Computed values

[r²SCAN] cubic Ga₁₂PdLu₄ (space group Im-3m): mean Bader basin volume (Lu) = 15.1 Å³, mean Bader basin volume (Pd) = 20.1 Å³, mean Bader basin volume (Ga) = 18.5 Å³
[r²SCAN] LaAlSi (space group I41md): mean Bader basin volume (La) = 23.5 Å³, mean Bader basin volume (Al) = 13.8 Å³, mean Bader basin volume (Si) = 31.7 Å³
[r²SCAN] rhombohedral InAuAgSr (space group R3m): mean Bader basin volume (Sr) = 20.6 Å³, mean Bader basin volume (Ag) = 26.5 Å³, mean Bader basin volume (Au) = 30.6 Å³, mean Bader basin volume (In) = 25.5 Å³
[r²SCAN] Mg2Pt3Ga (space group R-3m): mean Bader basin volume (Mg) = 6.2 Å³, mean Bader basin volume (Pt) = 24.9 Å³, mean Bader basin volume (Ga) = 12.3 Å³